RPBE against the same mixture predicts that CsAs3F10 (space group Cm) (compare: mixture) has an energy above the competing-phase mixture (RPBE) of 5 meV/atom. RPBE against the same mixture gives Sc4Rh7Ge6 (space group Im-3m) (compare: mixture) an energy above the competing-phase mixture (RPBE) of -56 meV/atom.